Simulation summary

formula; symmetry; system; theory; maximum dynamically screened moment of a d shell in the paramagnetic state [μ_B]; max. instantaneous d moment [μ_B]
Fe2Ni5Pd5; Pmmm; 1 + 1 superlattice; PBEsol+DMFT; 2.923; 3.044